transition-state theory on ωB97M-V//PBE0-D3(BJ) run on gas-phase reaction Hf(OEt)4 + H2S → Hf(OEt)3(SH) + EtOH (remark: not checked against measurements; the saddle lies below the separated products; the barrier from the reactants' complex may be much higher) finished: common logarithm of the pseudo-unimolecular rate constant in s⁻¹ at 200 °C with the co-reactant at 100 Pa = -0.5, common logarithm of the pseudo-unimolecular rate constant in s⁻¹ at 300 °C with the co-reactant at 100 Pa = -0.2, common logarithm of the pseudo-unimolecular rate constant in s⁻¹ at 400 °C with the co-reactant at 100 Pa = 0.0
transition-state theory on r2SCAN-D4//PBE0-D3(BJ) run on gas-phase reaction Ir(iPr-amd)(CO)2 + H2 → IrH(CO)2 + HiPr-amd, iPr-amd: N,N'-diisopropylacetamidinato (remark: not checked against measurements; the saddle lies below the separated products; oxidative addition wasn't searched) finished: common logarithm of the pseudo-unimolecular rate constant in s⁻¹ at 200 °C with the co-reactant at 100 Pa = -9.5, common logarithm of the pseudo-unimolecular rate constant in s⁻¹ at 300 °C with the co-reactant at 100 Pa = -5.9, common logarithm of the pseudo-unimolecular rate constant in s⁻¹ at 400 °C with the co-reactant at 100 Pa = -3.8
transition-state theory on r2SCAN-D4//PBE0-D3(BJ) run on gas-phase reaction Ir(Me-amd)(CO)2 + NH3 → Ir(NH2)(CO)2 + HMe-amd, Me-amd: N,N'-dimethylacetamidinato (remark: not checked against measurements; the saddle lies below the separated products; the reactants first form a complex; the barrier from the reactants' complex may be much higher) finished: common logarithm of the pseudo-unimolecular rate constant in s⁻¹ at 200 °C with the co-reactant at 100 Pa = -3.9, common logarithm of the pseudo-unimolecular rate constant in s⁻¹ at 300 °C with the co-reactant at 100 Pa = -1.7, common logarithm of the pseudo-unimolecular rate constant in s⁻¹ at 400 °C with the co-reactant at 100 Pa = -0.1
transition-state theory on PBE0-D3(BJ) run on gas-phase reaction ZrBr4 + H2O → ZrBr3(OH) + HBr (remark: not checked against measurements; the saddle lies below the separated products; the barrier from the reactants' complex may be much higher) finished: common logarithm of the pseudo-unimolecular rate constant in s⁻¹ at 200 °C with the co-reactant at 100 Pa = 1.1, common logarithm of the pseudo-unimolecular rate constant in s⁻¹ at 300 °C with the co-reactant at 100 Pa = 1.6, common logarithm of the pseudo-unimolecular rate constant in s⁻¹ at 400 °C with the co-reactant at 100 Pa = 1.9
transition-state theory on CCSD(T)//PBE0-D3(BJ) run on gas-phase reaction SiH2(NMe2)2 + HF → SiH2F(NMe2) + HNMe2 (remark: not checked against measurements; the barrier from the reactants' complex may be much higher) finished: common logarithm of the pseudo-unimolecular rate constant in s⁻¹ at 200 °C with the co-reactant at 100 Pa = 0.9, common logarithm of the pseudo-unimolecular rate constant in s⁻¹ at 300 °C with the co-reactant at 100 Pa = 1.1, common logarithm of the pseudo-unimolecular rate constant in s⁻¹ at 400 °C with the co-reactant at 100 Pa = 1.3
transition-state theory on ωB97M(2)//PBE0-D3(BJ) run on gas-phase reaction Nb(OiPr)5 + H2O → Nb(OH)(OiPr)4 + iPrOH (remark: not checked against measurements; the saddle lies below the separated products; the reactants first form a complex; the barrier from the reactants' complex may be much higher) finished: common logarithm of the pseudo-unimolecular rate constant in s⁻¹ at 200 °C with the co-reactant at 100 Pa = 3.0, common logarithm of the pseudo-unimolecular rate constant in s⁻¹ at 300 °C with the co-reactant at 100 Pa = 2.7, common logarithm of the pseudo-unimolecular rate constant in s⁻¹ at 400 °C with the co-reactant at 100 Pa = 2.6
transition-state theory on ωB97M-V//PBE0-D3(BJ) run on the gas-phase reaction Ti(OtBu)4 + NH3 → Ti(NH2)(OtBu)3 + tBuOH (remark: not checked against measurements; the saddle lies below the separated products; the barrier from the reactants' complex may be much higher) finished: common logarithm of the pseudo-unimolecular rate constant in s⁻¹ at 200 °C with the co-reactant at 100 Pa = -6.3, common logarithm of the pseudo-unimolecular rate constant in s⁻¹ at 300 °C with the co-reactant at 100 Pa = -4.9, common logarithm of the pseudo-unimolecular rate constant in s⁻¹ at 400 °C with the co-reactant at 100 Pa = -3.9
transition-state theory on r2SCAN-D4//PBE0-D3(BJ) run on the gas-phase reaction Rh(iPr-amd)(cod) + NH3 → Rh(NH2)(cod) + HiPr-amd, cod: 1,5-cyclooctadiene, iPr-amd: N,N'-diisopropylacetamidinato (remark: not checked against measurements; the saddle lies below the separated products; the barrier from the reactants' complex may be much higher) finished: common logarithm of the pseudo-unimolecular rate constant in s⁻¹ at 200 °C with the co-reactant at 100 Pa = -4.5, common logarithm of the pseudo-unimolecular rate constant in s⁻¹ at 300 °C with the co-reactant at 100 Pa = -1.9, common logarithm of the pseudo-unimolecular rate constant in s⁻¹ at 400 °C with the co-reactant at 100 Pa = -0.1
transition-state theory on ωB97M(2)//PBE0-D3(BJ) run on gas-phase reaction Mo(NMe2)6 + NH3 → Mo(NH2)(NMe2)5 + HNMe2 (remark: not checked against measurements; the barrier from the reactants' complex may be much higher) finished: common logarithm of the pseudo-unimolecular rate constant in s⁻¹ at 200 °C with the co-reactant at 100 Pa = -27.9, common logarithm of the pseudo-unimolecular rate constant in s⁻¹ at 300 °C with the co-reactant at 100 Pa = -22.7, common logarithm of the pseudo-unimolecular rate constant in s⁻¹ at 400 °C with the co-reactant at 100 Pa = -19.0
transition-state theory on PBE0-D3(BJ) run on gas-phase reaction SiF4 + NH3 → SiF3(NH2) + HF (remark: not checked against measurements; the barrier from the reactants' complex may be much higher) finished: common logarithm of the pseudo-unimolecular rate constant in s⁻¹ at 200 °C with the co-reactant at 100 Pa = -7.4, common logarithm of the pseudo-unimolecular rate constant in s⁻¹ at 300 °C with the co-reactant at 100 Pa = -5.5, common logarithm of the pseudo-unimolecular rate constant in s⁻¹ at 400 °C with the co-reactant at 100 Pa = -4.2
transition-state theory on PBE0-D3(BJ) run on gas-phase reaction Al(NEt2)3 + H2O → Al(NEt2)2(OH) + HNEt2 (remark: not checked against measurements; the saddle lies below the separated products; the reactants first form a complex; the barrier from the reactants' complex may be much higher; at the collision or kT/h limit) finished: common logarithm of the pseudo-unimolecular rate constant in s⁻¹ at 300 °C with the co-reactant at 100 Pa = 6.9